[rev-vdW-DF2] surface reaction Si(CH3)3(OC(CH3)(CHC(CH3)(O)))(ads) → acac(ads) + Si(CH3)3(ads) on Mo(110), acac: acetylacetonate (remark: not checked against measurements): ΔE_rxn (species adsorbed separately) = -0.63 eV
[r²SCAN+rVV10//rev-vdW-DF2] reaction Ru(C2H5)Cp(CO)2* + O* → Ru(CH3CH)Cp(CO)2* + OH* on Ru(10-11) (remark: this method puts whole depositions too far uphill): ΔE_rxn (species adsorbed separately) = -0.82 eV
[HSE06-D3(BJ)//r²SCAN+rVV10] OH-terminated amorphous SiO2 (4.1 OH nm⁻²), reaction toluidine → C7H8N* + H* (by N-H scission, opening one of the surface's Si-O bonds; toluidine = p-toluidine), surface cell area 1.45 nm² (remark: not checked against measurements; one patch of a glass that a learned potential made; the slab has a lower form): reaction energy before product desorption, relative to the separated reactants = -0.37 eV